Formula & Space group & System & Functional & HSE06 conduction band offset at the most stable surface relative to Si [eV] & VBO relative to Si (HSE06, lowest-energy facet, positive for a VBM below that of Si) [eV] & min(CBO, VBO) vs. Si (HSE06) [eV] \\
\hline
triclinic beryllium gallium aluminum iodide Be3Ga7AlI16 & P1 & (20-1) face, against: Si & band alignment (HSE06, as a correction to r2SCAN+rVV10) & 1.44 & 0.30 & 0.30 \\
orthorhombic digallium tetrachloride & Pnna & (001) face, against: Si & band alignment (HSE06, as a correction to r2SCAN+rVV10) & 1.28 & 2.13 & 1.28 \\